MgPdZn<sub>4</sub> in F-43m, no. 216 / r2SCAN meta-GGA / CIELAB lightness L*: 82 / a*: 0.00 / b*: -2 / metric chroma C*<sub>ab</sub>: 3
MnB<sub>4</sub> in Pnnm, no. 58 / r2SCAN meta-GGA / CIELAB lightness L*: 72 / a*: 1 / b*: 0.00 / metric chroma C*<sub>ab</sub>: 1